DFT results

According to GGA-PBEsol, In2SbAlP3As (Pm) (remark: doubtful: the cell and its end members may not have kept one structure) has an enthalpy of mixing ΔH$_{mix}$ from the Amm2 end members In$_{3}$AlP$_{3}$As and Sb$_{3}$AlP$_{3}$As of 95.72 meV per atom.

At the HISS level, hcp titanium (-1.2% biaxial strain in the (10-10) plane) (remark: without LO-TO splitting) shows a highest-frequency Γ mode without LO–TO splitting of 198 cm⁻¹.

According to PET-OMAD-S (machine-learned potential), HfZr3Hg2 (P4mm) has a ΔE$_{f}$ of -0.2 eV per atom.

At the LAK level, ZrTiPd (Cmcm, orthorhombic) shows a calculated VBM–CBM gap of 0.0 eV.

At the HSE level, Cd$_{4}$Zn$_{2}$Se$_{5}$Te (P3m1, trigonal) (at 0.5 GPa) shows a volume of 28 Å^3/atom.

According to DFT-LDA, LuZr3In2 (P-3m1) (on the lattice of HfZr3In2) has a density of states N(E) averaged over approximately E$_{F}$ ± 0.2 eV of 0.935 states/eV per atom.

According to GGA-PBEsol, Ti$_{3}$Pd$_{5}$ (P4/mmm, tetragonal) (+1.5% biaxial strain in the (001) plane) has a density of states N(E) averaged over approximately E$_{F}$ ± 0.2 eV of 0.637 states/eV per atom, a ΔE vs. the undeformed cell of 5.703 meV per atom and a ⟨σ$_{∥}$⟩ (tension positive) of 4.111 GPa.

At the rMS-RPBEl level, CrIr6Ti (P4/mmm, #123) shows a density of states N(E) averaged over approximately E$_{F}$ ± 0.4 eV of 0.718 states/eV per atom, a spin polarization around the Fermi energy of 25.27 % and a largest local spin magnetic moment μ$_{spin}$ of 1.734 Bohr magnetons.

At the r2SCAN+rVV10 level, MgPt5P (P4/mmm) shows a volume of 15 Å^3/atom.

At the GGA-PBEsol level, MgSnP$_{2}$O$_{8}$ (C2/m, monoclinic) (-1.5% biaxial strain in the (100) plane) shows a calculated VBM–CBM gap of 3.0 eV.

According to r²SCAN, Bi$_{2}$ScAlO$_{6}$ (R3, rhombohedral) (+0.75% biaxial strain in the (0001) plane) has a static dielectric constant κ of 40.

According to rev-vdW-DF2, ordered Hf$_{0.5}$Zr$_{0.5}$S$_{2}$ (P$\bar{3}$m1, trigonal) has a ΔE$_{f}$ of -1.7 eV per atom.

According to OFR2, TiPtSSe3 (Pm) (remark: doubtful: it includes the strain energy of another functional's geometry) has a ΔE$_{f}$ of -0.8 eV per atom.

According to rVV10, TaPt$_{2}$Se$_{5}$Te (Cm, monoclinic) has a volume of 23 Å^3/atom.

According to GGA-PBEsol, Ge$_{3}$Sb$_{4}$ (Fd$\bar{3}$m, cubic) has a ΔE$_{f}$ of 0.3 eV per atom.

According to r²SCAN, PrCoSi (P4/nmm, tetragonal) (remark: 4f moments left out) has a net magnetic moment μ of 0.1 μB/atom.

According to GGA-PBEsol, nickel disilicide (Fm$\bar{3}$m, cubic) (+4.5% shear strain between [110] and [001]) (remark: without LO-TO splitting) has a highest-frequency Γ mode without LO–TO splitting of 346 cm⁻¹.

At the r²SCAN level, SrPdO3 (P6322) shows a volume of 15 Å^3/atom.

According to GGA-PBEsol, Li$_{2}$NiO$_{2}$ (P$\bar{3}$m1, trigonal) has a min. optical phonon freq. at Γ (imag. as negative) of 272.0 cm⁻¹.

According to GGA-PBEsol, Au5In (P-62m) has a B$_{0}$ of 154 GPa.

At the GGA-PBEsol level, InGa$_{5}$Sb$_{6}$ (P3m1, trigonal) shows a calculated VBM–CBM gap of 0.0 eV.

According to rVV10, MgCuPtAl (F$\bar{4}$3m, cubic) has a volume of 15 Å^3/atom.

At the EV93 level, InGa$_{5}$As$_{6}$ (P31m, trigonal) (-1.5% uniaxial strain along [11-20]) shows a calculated VBM–CBM gap of 0.7 eV.

According to BEEF-vdW, In$_{3}$Te$_{4}$ (R$\bar{3}$m, rhombohedral) has a volume of 34 Å^3/atom.

According to r²SCAN, TiAgNiAl (F$\bar{4}$3m, cubic) has a ΔE$_{f}$ of -0.3 eV per atom.

At the r²SCAN level, Sc$_{2}$NS (R$\bar{3}$m, rhombohedral) shows a density of states N(E) averaged over approximately E$_{F}$ ± 0.2 eV of 0.347 states/eV per atom, a Fermi velocity averaged over the Fermi surface of 5.136 10⁵ m/s, a ħω_p (directional average) of 4.341 eV, a ħω_p,ab of 4.751 eV, a Drude plasma energy ħω_p along the c axis of 3.374 eV and an orientation-averaged ρλ product of 14.45 10⁻¹⁶ Ω m².

According to HSE, RbAgSnCl6 (P312) (on the lattice of CsAgSnCl6) (remark: without LO-TO splitting) has a highest-frequency Γ mode without LO–TO splitting of 296 cm⁻¹.

At the r²SCAN level, Sc$_{2}$Cd (Cmcm, orthorhombic) (on the lattice of Sc2Zn) shows an average nearest-neighbor distance of 2.924 Å and a mean distance d$_{avg}$ of the 12 nearest atoms from the Cd site of 3.076 Å.

At the HSE03 level, Hf$_{4}$N$_{2}$AsSb (P$\bar{6}$m2, hexagonal) shows a calculated VBM–CBM gap of 0.0 eV.

At the HSE level, TiCoPtAl (F222, orthorhombic) shows a volume of 13 Å^3/atom.

According to r²SCAN, CaLaSi2 (Amm2) has a calculated VBM–CBM gap of 0.0 eV.

According to PET-OMat-S (machine-learned potential), MgTlBi (F$\bar{4}$3m, cubic) has a Hill-averaged shear modulus G$_{H}$ of 9.71 GPa, a Young's modulus (Voigt–Reuss–Hill average) of 26.14 GPa, a c$_{11}$ of 55.34 GPa, a c$_{12}$ of 14.77 GPa, a c$_{44}$ of 5.64 GPa and a VRH Poisson's ratio of 0.346.